Calculated properties

Hf2CN in No. 123; r²SCAN; density of states within about 0.2 eV of the Fermi level: 0.204 states/eV per atom; mean Fermi velocity: 9.614 10⁵ m/s
Ti3MoN2 in No. 44, -0.75% uniaxial deformation along [010]; LDA; density of states within about 0.2 eV of the Fermi level: 0.661 states/eV per atom; energy relative to the unstrained cell: 0.667 meV/atom; uniaxial stress, positive in tension: -2.549 GPa
In2GaN2Sb in No. 44; GGA-PBEsol; density of states within about 0.2 eV of the Fermi level: 0.164 states/eV per atom
fcc Ir in No. 225; SCAN; density of states within about 0.2 eV of the Fermi level: 0.769 states/eV per atom; mean Fermi velocity: 8.996 10⁵ m/s
Pt2OTe, 2D slab; PBE+SOC; density of states within about 0.2 eV of the Fermi level: 0.854 states/eV per atom
HfVN2F2 in Pm; GGA-PBEsol; density of states within about 0.2 eV of the Fermi level: 0.425 states/eV per atom; spin polarisation near the Fermi level: 99.92 %; largest spin moment on one atom: 0.765 μB
MnAuAl4 in I422; optB88-vdW; density of states within about 0.2 eV of the Fermi level: 0.429 states/eV per atom; largest spin moment on one atom: 2.006 μB
Ti2CN in No. 25; GGA-PBE; density of states within about 0.2 eV of the Fermi level: 0.756 states/eV per atom; mean Fermi velocity: 2.273 10⁵ m/s
ReSeTe in P-3m1; GGA-PBE; density of states within about 0.2 eV of the Fermi level: 0.747 states/eV per atom
VReSe4 in P-6m2, on the lattice of MoReSe4; GGA-PBE; density of states within about 0.2 eV of the Fermi level: 0.734 states/eV per atom; spin polarisation near the Fermi level: -7.49 %; largest spin moment on one atom: 0.897 μB
half-Heusler DyPtBi; RPBE+U; density of states within about 0.2 eV of the Fermi level: 2.581 states/eV per atom; mean Fermi velocity: 0.479 10⁵ m/s; spin polarisation near the Fermi level: -93.82 %; largest spin moment on one atom: 4.794 μB
Se in No. 221; PBE+D3(BJ); density of states within about 0.2 eV of the Fermi level: 0.480 states/eV per atom; mean Fermi velocity: 16.32 10⁵ m/s
Rb2CdHfSe4 in No. 187, +1.5% biaxial strain in (0001), no Poisson relaxation; SCAN (remark: doubtful); density of states within about 0.2 eV of the Fermi level: 0.545 states/eV per atom
4H-Ag in No. 194, relaxed from P63/mmc; LDA; density of states within about 0.2 eV of the Fermi level: 0.268 states/eV per atom; shear modulus (Hill average): 37.72 GPa; Young's modulus (Hill average): 103.4 GPa; Poisson's ratio (Hill average): 0.371; longitudinal speed of sound in a polycrystal: 4.095 km/s; transverse speed of sound in a polycrystal: 1.855 km/s; vs lab value: Ag (Fm-3m): Young's modulus = 82.7 GPa (293 K, isotropic aggregate), transverse speed of sound = 1590 m/s (from measured elastic properties); Ag (fcc): longitudinal speed of sound = 3650 m/s (mode not stated in source); Ag (fcc, Fm-3m): shear modulus = 28 GPa, Poisson's ratio = 0.37 (annealed)
ordered Sn0.25Si0.25Ge0.5 in No. 115; GGA-PBEsol (remark: doubtful); density of states within about 0.2 eV of the Fermi level: 0.029 states/eV per atom
Mn2NiGaN in No. 123; r²SCAN; density of states within about 0.2 eV of the Fermi level: 0.635 states/eV per atom; spin polarisation near the Fermi level: -17.37 %; largest spin moment on one atom: 2.843 μB